Calculated properties

Formula	Space group	Theory	Resistivity times mean free path along worst axis [×10⁻¹⁶ Ω m²]
ScNiGaN	P4/nmm, tetragonal	r2SCAN	21.3
Ca4In2Al	R-3m, rhombohedral	r2SCAN	47.4
CaMg4Si2	P4_2/mnm, tetragonal	r2SCAN	32.2
Ca2Zn3GaGe4	P-4m2, tetragonal	r2SCAN	321